gas-phase oxidative addition Rh(EtCp) + HI → RhH(EtCp)I
functional: CCSD(T)//ωB97X-D3(BJ)
remark: the same calculation in ωB97M-V missed its lab check on transition metals' reaction enthalpies
H(products) − H(reactants) at 298 K: -270.8 kJ mol⁻¹

vapor-phase ligand metathesis of MoH2(O)Cl2 with SiH4 giving MoH3(O)Cl and SiH3Cl
functional: r2SCAN-D4//ωB97X-D3(BJ)
remark: not checked against measurements
H(products) − H(reactants) at 298 K: 11.3 kJ mol⁻¹

gas-phase protolysis Nb((CH3)3CN)(N(CH3)2)3 + N2H4 → Nb((CH3)3CN)(N(CH3)2)2(NH2NH) + HN(CH3)2
functional: r2SCAN-D4//ωB97X-D3(BJ)
remark: the same calculation in ωB97M-V missed its lab check on transition metals' reaction enthalpies
H(products) − H(reactants) at 298 K: -22.6 kJ mol⁻¹

reaction of Sn(CH3)3(NH2) with NH3 to form Sn(CH3)2(NH2)2 and CH4 in the gas phase
functional: PW6B95-D3(BJ)//ωB97X-D3(BJ)
H(products) − H(reactants) at 298 K: -26.4 kJ mol⁻¹